Simulation summary

Within r²SCAN+rVV10 shifted to the HSE06 gap, Br₃Cl₂Os (P1̄) is found to have a n(0) of 2.64, a high-frequency relative permittivity of 6.98, a refractive index n (λ = 589 nm) of 3.06, a long-wavelength birefringence of 0.227, a Δn at 589 nm of 0.765 and a direct optical absorption onset E_onset at 1 μm⁻¹ of 1.57 eV.